Computed values

| Compound | Space group | Case | Method | Remark | Result | observed |
|---|---|---|---|---|---|---|
| Lu2Mo4O15 | No. 14 | chlorine interstitial defect (Cl_i) | r²SCAN, against HSE06's band edges | - | position of the defect's donor level below E_CBM 2.84 eV; acceptor ionisation energy (E_A − E_V) 1.93 eV; trap depth of the deepest defect level, relative to the nearest band edge 1.93 eV | - |
| gamma-Mg2GeO4 | - | - | hybrid DFT (HSE06) | - | calculated direct gap E_g^dir 5.25 eV; calculated band gap with SOC 5.24 eV; calculated density 4.39 g/cm³; energy relative to competing phases -14 meV per atom | density = 4.38 g/cm³ (spinel); Mg2GeO4 (spinel, Fd-3m): optical gap = 5.1 eV (film, spectroscopic ellipsometry) |
| Zr3GaN | No. 63 | - | DFT (r2SCAN) | - | ΔE_f -1.19 eV atom⁻¹ | - |
| BaNi12B6 | R-3m | interstitial C | DFT (r2SCAN) | - | C–host binding energy for a single guest atom -1.96 eV; ΔV on adding one C atom 7.4 Å^3; difference in total cell magnetic moment (with minus without one interstitial C atom) 0.00 μ_B | - |
| YPt2Sn(20-23) surface | No. 194 | - | DFT (r2SCAN) | - | surface energy 1.36 J m-2 | - |
| Co5Ga | C2/m | interstitial N | DFT (r2SCAN) | - | N–host binding energy for a single guest atom -0.72 eV; ΔV on adding one N atom 3.3 Å^3; difference in total cell magnetic moment (with minus without one interstitial N atom) -2.41 μ_B | - |
| TiPdAu2 | No. 59 | - | DFT (r2SCAN) | - | shear modulus G 60 GPa; E-modulus 162 GPa | - |
| Ba4Ta2O9 | No. 176 | - | DD-r²SCANH with spin-orbit coupling | - | calculated band gap E_g 6.82 eV | - |
| Sc4Sb3 | I-43d | - | DFT (r2SCAN) | - | net magnetic moment μ 0.42 μB per atom | - |
| Y2O2Te | No. 139 | - | hybrid DFT (HSE06) | - | ΔE_f -3.14 eV atom⁻¹ | - |
| Li2Pd3Cu3 | No. 47 | - | DFT (r2SCAN) | - | net magnetic moment μ 0.00 μB per atom | - |
| B2 GdAu | - | - | DFT (r2SCAN) | - | lowest E_f (antisite pair) 2.45 eV | - |
| Mn14FeCo | No. 123 | - | DFT (r2SCAN) | - | ΔE_f 0.02 eV atom⁻¹ | - |
| bcc Co(211) surface | - | - | DFT (r2SCAN) | - | surface energy 2.73 J m-2 | Co (Fm-3m): mean surface energy = 1.95 J/m² (solid-vapour, near melting point) |
| CaYGa3O7 | No. 35 | - | hybrid DFT (HSE06) | - | calculated band gap E_g 4.95 eV | - |
| La2NiGa10 | No. 139 | - | r²SCAN+rVV10 | - | calculated density 7.07 g/cm³; energy relative to competing phases -10 meV per atom; cohesive energy per atom 3.92 eV atom⁻¹; N(E_F) 0.22 per eV per atom | - |
| Ta5Mo4Fe | No. 166 | - | DFT (r2SCAN) | - | calculated density 13.78 g/cm³; energy relative to competing phases 34 meV per atom; cohesive energy per atom 6.84 eV atom⁻¹; N(E_F) 0.55 per eV per atom | - |
| CdCN2 | No. 166 | - | DFT (PBEsol) | - | bulk modulus B 98 GPa | - |
| Ag3Cd2F7 | No. 36 | - | r²SCAN+rVV10 | - | calculated band gap E_g 0.87 eV | - |
| Sc6MnSb2 | P-62m | - | DFT (r2SCAN) | - | max. atomic moment 3.45 μ_B; J_s 0.07 T; magnitude of the spin polarisation of the Fermi-level density of states 11 %; energetic preference for ferromagnetism over the lowest-lying alternative ordering 62 meV per magnetic atom | - |
| ZrTa3C4 | No. 139 | - | DFT-LDA | - | shear modulus G 230 GPa; E-modulus 559 GPa | - |
| phenacite-type Zn2GeO4(11-20) surface | - | - | band alignment (HSE06, as a correction to r²SCAN) | about 0.8 eV more on a face of like energy | ΔE_c relative to GaN (HSE06) -1.85 eV; limiting band-offset barrier for carriers from GaN at the most stable face (HSE06) -1.85 eV | - |
| Fe2Co3Ga | P-3m1 | - | DFT (r2SCAN) | - | calculated density 8.70 g/cm³; energy relative to competing phases -5 meV per atom; cohesive energy per atom 4.63 eV atom⁻¹; N(E_F) 0.19 per eV per atom | - |
| Hf24ZrGe7O64 | No. 111 | - | DFT (r2SCAN) | - | calculated band gap E_g 5.19 eV | - |
| wolframite-type ScNbO4 | - | magnesium-for-scandium substitution (Mg_Sc) | the study of a defect (r²SCAN, against HSE06's band edges, with one trapped carrier's self-interaction removed) | - | dopant E_form (mid-gap Fermi level) 0.07 eV | - |
| Sb3Te2 | No. 164 | - | DFT (PBEsol) | - | bulk modulus B 44 GPa | - |
| VCoP(210) surface | No. 62 | - | DFT (r2SCAN) | on (210), with the saddle 0.05 eV below the gas | dissociative adsorption barrier of gas-phase NH3 (r2SCAN) 0.00 eV | - |
| MgV64Si31C32 | No. 187 | - | DFT (r2SCAN) | - | V/N 11.2 Å³ per atom | - |
| MgV4O10 | No. 2 | - | DFT (r2SCAN) | - | shear modulus G 51 GPa; E-modulus 125 GPa | - |
| Cd2TeSe | I-42d | - | r²SCAN+rVV10 | - | V/N 31.4 Å³ per atom | - |
| Rb3MnBr5(101) surface | No. 140 | - | DFT (r2SCAN) | perhaps lowered by a distortion | surface energy 0.30 J m-2 | - |
| Pd2Cu5 | No. 15 | - | r²SCAN+rVV10 | - | ΔE_f -0.08 eV atom⁻¹ | - |